Calculated properties

formula & case & method & remark & log10 of the backward rate constant in s⁻¹ (300 °C, per site at unit coverages) \\
\hline
elementary step O$_2$* → 2O* on Rh(211) in the presence of 1.7 acac* per nm² & 1.78 nm² cell, acac: acetylacetonate & harmonic transition-state theory on optB88-vdW//rev-vdW-DF2 & the same calculation in rev-vdW-DF2 missed its lab check on clean surfaces' barriers & -9.7 \\